Simulation summary

Crystal & Symmetry & System & Method & Remark & Result \\
\hline
TiRu3O6 & P6/mmm & - & r²SCAN+U & - & theoretical density 5.59 g/cc; ΔE vs. competing phases 298 meV per atom; DOS at the Fermi level 0.30 per eV per atom \\
Fe8Si & R-3 & (02-21) surface & DFT (r2SCAN) & - & surface energy σ 2.57 J/m^2 \\
InMn$_6$Mo$_3$Si$_2$ & Immm, no. 71 & - & DFT (r2SCAN) & - & maximum local magnetic moment 3.31 Bohr magnetons; saturation magnetization 0.00 T; spin polarization ratio at the Fermi energy (absolute value) 0.00 %; ferromagnetic stabilization energy relative to the lowest competing magnetic order -45.4 meV per magnetic atom \\
Au$_4$MoS$_2$Te$_2$ & P$\bar{3}$, no. 147 & non-spin-polarized & r²SCAN+rVV10 & - & formation energy per atom -0.05 eV per atom \\
LiLa2YHfTiO9 & P-1 & - & DFT (r2SCAN) & - & theoretical density 6.61 g/cc; ΔE vs. competing phases 41 meV per atom; cohesive energy per atom 6.92 eV per atom \\
Co$_2$FeRuS$_5$ & C2/m, no. 12 & - & r²SCAN+rVV10 & - & formation energy per atom -0.45 eV per atom \\
Ba$_3$IrO$_6$ & I4/m, no. 87 & - & hybrid DFT (HSE06) & - & computed lowest direct bandgap 2.01 eV \\
TiCeGe$_2$ & P2$_1$/c, #14 & - & DFT (r2SCAN) & - & formation energy per atom -0.76 eV per atom \\
O$_5$SbY$_2$ & I4mm, no. 107 & - & r²SCAN+rVV10 & - & formation energy per atom -2.83 eV per atom \\
FeMgNiO$_6$Ru & R3, no. 146 & - & hybrid DFT (HSE06) & - & computed energy band gap 2.25 eV \\
Te$_4$Ti$_4$V & I4/m, no. 87 & - & r²SCAN+rVV10 & - & formation energy per atom -0.75 eV per atom \\
CoB2O4 & Cc & - & PBEsol+DMFT at 600 K, paramagnetic & - & largest instantaneous local magnetic moment along one axis from DMFT 2.90 Bohr magnetons; largest persistent on-site moment along one axis in the paramagnetic DMFT solution 2.88 Bohr magnetons; paramagnetic bandgap E$_g$ calculated with DMFT 4.7 eV \\
Fe$_5$MgNb$_4$Sb$_5$ & I$\bar{4}$, no. 82 & - & DFT (r2SCAN) & the magnetic order is undecided & maximum local magnetic moment 1.86 Bohr magnetons; saturation magnetization 0.13 T; spin polarization ratio at the Fermi energy (absolute value) 100 %; ferromagnetic stabilization energy relative to the lowest competing magnetic order 3 meV per magnetic atom \\
Ra2Mn3CuAs3Te & P4/nmm & - & hybrid DFT (HSE06) & - & computed energy band gap 1.00 eV \\
YZrAsS5 & P212121 & - & r²SCAN+rVV10 & - & volume 20.5 Å3/atom \\
BaPd$_3$Si$_5$ & P6$_3$mc, no. 186 & - & DFT (r2SCAN) & - & formation energy per atom -0.41 eV per atom \\